monoclinic hafnium(IV) oxide, Ca_{Hf}–Nb_{Hf} complex, charge -1 | r²SCAN (remark: such values missed their lab check, which had only other elements) | initial-state Hf 4f binding-energy shift from the perfect crystal (one atom 3.6 Å from the defect's centre) -0.42 eV | initial-state Hf 4f binding-energy shift from the perfect crystal (one atom 4.4 Å from the defect's centre, the lower in value of 2 sorts there) -0.37 eV | initial-state Hf 4f binding-energy shift from the perfect crystal (one atom 4.4 Å from the defect's centre, the higher in value of 2 sorts there) -0.24 eV | initial-state Hf 4f binding-energy shift from the perfect crystal (one atom 4.5 Å from the defect's centre) -0.06 eV